First-principles data

| crystal | symmetry | functional | energy separation to the next valence band of the same spin [eV] |
|---|---|---|---|
| Pa2Tl2Se5 | Cmce | r²SCAN+rVV10 | 0.51 |